A (100)-oriented surface of SnTa2Se4 (space group Imm2) (8.5 Å film) was studied in TM, where its density of states within about 0.2 eV of the Fermi energy equals 0.422 states/eV per atom.